With DFT-HSE06, we obtain for the ScIn(AsO₄)₂(101) surface (I4̄m2, #119) (outermost layer Sc, subsurface 2 O, from the bulk band edges) an ionisation energy of 7.90 eV.
With DFT-r2SCAN, we obtain for the (011) surface of CuV2O6 (P-1) (ending in O over V, from the bulk band edges) an ionisation energy of 8.61 eV.
With DFT-r2SCAN, we obtain for the CaFe2O4-type BaLa₂O₄(001) surface (outermost layer O, subsurface O and Ba, from the bulk band edges) an ionisation energy of 4.78 eV.
Calculations on the strontium pyroantimonate weberite(001) surface (outermost layer a half layer of O, subsurface a half layer of Sr₂Sb₂, a half layer of O and O, from the bulk band edges) with DFT-HSE06 yield an ionisation energy of 7.24 eV.
Calculations on the C₄H₈Cl₂NpO₃(001) surface (C2/c, #15) (outermost layer HCl, subsurface H, from the bulk band edges) with r2SCAN+rVV10 yield an ionisation energy of 7.35 eV.
Calculations on the sodium tetraiodoindate(010) surface (P2₁/c, #14) (outermost layer 2 I (out of 3 I), subsurface I, In, I (out of 3 I) and 2 Na, from the bulk band edges) with r2SCAN+rVV10 yield an ionisation energy of 6.75 eV.
With r2SCAN+rVV10, we obtain for the ordered Hg₀.₂₅Cd₀.₇₅Se(110) surface (P4̄3m, #215) (outermost layer Cd₂Se₂, subsurface HgCdSe₂, from the bulk band edges) an ionisation energy of 5.81 eV.
Calculations on the (103) surface of La2O2Te (I4/mmm) (ending in O over La2Te, from the bulk band edges) with DFT-r2SCAN yield an ionisation energy of 4.20 eV.